First-principles data

Zn-Rh-In compound ZnRh2In (Fm-3m), lattice fixed to that of FeRh2In
functional: PBEsol+DMFT
largest screened d-shell local moment in the paramagnetic phase: 0.054 Bohr magnetons
max. d-shell μ_inst: 1.114 Bohr magnetons
mass enhancement m*/m: 1.145

Ca-Mg-In compound CaMgIn (P4/nmm)
functional: DFT (PBEsol)
near-Fermi-level density of states (DOS, window half-width ≈ 0.2 eV): 0.445 states/eV per atom

CsTlHfF6 (P312)
functional: DFT-LDA
atomic volume: 21 Å³/atom

Y-Fe-Ga compound Y2Fe2Ga (Immm)
functional: HSE06 hybrid DFT
remark: doubtful
min. optical phonon freq. at Γ (imag. as negative): 90.51 cm⁻¹